{"compound": "atomic N adsorbed on Ru(0001) precovered with 1.3 PhEt per nm²", "system": "1.59 nm² cell, PhEt: ethylbenzene", "method": "RPBE//rev-vdW-DF2", "remark": "the same calculation in rev-vdW-DF2 missed its lab check on clean surfaces", "formation energy relative to NH3(g) and H2(g) [eV]": 0.05}